crystal & symmetry & system & functional & remark & specific surface energy [J m⁻²] \\
\hline
GaMn$_4$Hf$_5$(110) slab & No. 123 & 8.9 Å thick film & PBEsol & - & 2.24 \\
Pd$_2$YSi(100) slab & No. 62 & 3.6 Å thick film & r2SCAN+SOC & doubtful: it includes the strain energy of another functional's geometry & 1.62 \\